Simulation summary

r2SCAN-D4//ωB97X-D3(BJ) predicts that the dissociative attachment process e + WO(NH2)2 → O⁻ + W(NH2)2 in the gas phase (remark: not checked against measurements; a ground state's spin is unsure) has a thermodynamic threshold energy at 0 K of 6.61 eV.
r2SCAN+rVV10 predicts that wurtzite Al0.75Sc0.25N with Ca on 2.08% of the cation sites and O on 2.08% of the anion sites (stress-free, one quasi-random Al35Sc12CaN47O cell) has a volume per cation of 22.65 Å3, a lattice constant ratio (c/a) of 1.551 and an internal parameter u averaged over the cell of 0.3915.
r2SCAN+rVV10 gives the reaction Cl* + H* → HCl(g) (recombinative desorption) at the two atoms of one dimer (Si-Cl and Si-H) on H-terminated Si(001)-(2×1) apart from the reaction site, with one subsurface P atom directly below the reaction site (2.36 nm² simulation cell) (remark: this method missed its lab check on barriers) an E_a of 2.08 eV, a barrier for the back reaction of the adsorbed products of 0.11 eV and an overall activation energy, largest rise from any state to a later one, with desorption included of 2.17 eV.
r2SCAN+rVV10 predicts that Pt(MeCp)Me3 adsorbed on bare θ-TaN(0001), ending in Ta (undissociated, 1.12 molecules/nm²) (remark: partly dissociated, with a bond stretched by over 18%; the surface is metastable, as it has a lower form; at best metastable, as a reacted form is lower in r2SCAN+rVV10) has an E_def(surface) of 0.15 eV, a ΔE_def of the adsorbate of 6.18 eV, an interaction energy (E_int) of the distorted fragments, adsorbate and surface of -9.67 eV and an adsorption energy contribution from nonlocal vdW correlation of -0.90 eV.
r2SCAN meta-GGA gives an H atom (neighbours Ga at 1.60 Å (which has 3 O), Zn at 1.90 Å (4 O); nearest O at 2.56 and 2.68 Å) at an O vacancy holding one H (charge +1; as H on metal; the missing O was bonded to 2 In, 1 Ga and 1 Zn; nearest metals Ga at 1.8 Å, Zn at 2.0 Å, In at 2.5 Å, In at 3.1 Å and In at 3.7 Å) in InGaZnO4 in a low-density amorphous state at 5.24 g/cm³ (remark: such values missed their lab check, which had only other elements; a learned potential made the glass) a ²H NMR quadrupolar coupling parameter C_Q of 0.082 MHz and a quadrupole asymmetry parameter η of 0.03.
r2SCAN-D4//ωB97X-D3(BJ) gives the gas-phase electron-impact dissociative ionization e + SeHI → SeH⁺ + I + 2e (remark: not checked against measurements) a thermodynamic threshold energy at 0 K of 11.56 eV.
scalar-relativistic ωB97M-V predicts that a free pair of neutral selenium and platinum atoms (lowest state found, referenced to the free atoms) (remark: not checked against measurements; lacks spin-orbit coupling, which matters here) has a two-body interaction energy at 1.1 Å separation of 130.8 eV, a two-body interaction energy at 1.2 Å separation of 80.16 eV, a two-body interaction energy at 1.3 Å separation of 48.58 eV, a two-body interaction energy at 1.4 Å separation of 28.65 eV, a two-body interaction energy at 1.5 Å separation of 15.97 eV and a two-body interaction energy at 1.6 Å separation of 7.903 eV.
r2SCAN+rVV10 predicts that the ligand transfer F* + AlCl3 → Cl* + AlFCl2, which hands Cl to a top Zr atom (originally bonded to 6 F) on β-phase ZrF4(100) (in-plane supercell area: 1.54 nm2) (remark: this method missed its lab check on barriers; a higher saddle may lie on the way; a lower path may exist) has a forward activation barrier starting from the adsorbed reactant of 0.06 eV, an apparent activation barrier relative to the separated reactants of -1.77 eV, an E_TS − E_products(ads) of 0.15 eV and an overall energy barrier, desorption included (largest energy rise from any state to any later state) of 1.95 eV.
LAK on r2SCAN geometries predicts that a Zn atom (bonded to 4 O; 2.98 Å from the defect) at an O vacancy holding two H (charge 0; as two H on metals; the missing O was bonded to 3 In and 1 Zn; nearest metals In at 2.1 Å, Zn at 2.1 Å, In at 2.2 Å, In at 2.6 Å and Zn at 2.9 Å) in amorphous oxide of In and Zn in the atomic ratio 1:3 (remark: such values missed their lab check; a learned potential made the glass) has a ⁶⁷Zn quadrupolar coupling constant C_Q of 13.9 MHz.
RPBE ΔSCF on r2SCAN+rVV10 geometries predicts that an N atom (in C2H8N, which has no bond to the surface; bonded to 2 H and 2 C; donating 2 H bonds to O) of reacted HNMe2 (turned into C2H8N (with H from the slab, with no bond to the surface)) on TiN(111), with a full layer of O in the places of the next N, and H on one O in three (coverage 1.08 per nm²) (remark: not checked against measurements; an idealized termination; other products may be lower; the hole is probably overscreened in this small cell; a charge-transfer final state, so the main line may lie higher) has a core-level N 1s binding-energy shift (relative to N bonded to H and 2 C in gaseous HNMe2, after adding the adsorbate-free surface's work function) of 1.07 eV.
r2SCAN+rVV10//rev-vdW-DF2 gives the surface reaction H2* + O* → OH* + H* on the Si-terminated tetragonal WSi2(112) surface (remark: the same calculation in rev-vdW-DF2 missed its lab check; the surface itself rearranges) an activation energy relative to the separately adsorbed reactants of 0.71 eV.
DFT (PBEsol) gives wz-AlN with a cation-site Lu concentration of 16.7% ((0001) film, biaxial strain ε = -1%, one quasi-random cation arrangement in an Al40Lu8N48 cell) (remark: not checked against measurements) a piezoelectrically stiffened longitudinal sound velocity along the c axis of 8.07 km s⁻¹.
ωB97M-V//ωB97X-D3(BJ) predicts that the fragmentation pathway [AsO2Br]⁺ → AsOBr + [O]⁺ (gas phase) (remark: not checked against measurements) has a 0 K dissociation energy of 5.26 eV.
HSE06 hybrid DFT predicts that the O-site F dopant in amorphous InGaZnO (In/Ga/Zn = 1/4/1) (E_F at the conduction band edge, referenced to half the total energies of F2 and O2) (remark: a learned potential made the glass; not checked against measurements) has a site-to-site standard deviation of the formation energy in charge state +1 of 0.43 eV.
rev-vdW-DF2 predicts that the splitting of surface-bound HF into fluorine and hydrogen adatoms on the (0001) face of ruthenium precovered with 9.8 oxygen atoms per square nanometer (periodic surface cell of 1.02 square nanometres) (remark: not checked against measurements) has a ΔE_rxn (species adsorbed separately) of 0.21 eV.
DFT (PBEsol) gives CsCl-type PdAl a cell parameter a of 3.0425 Å. When it is measured, a = 3.049 Å (CsCl type, phase stable above 1128 K).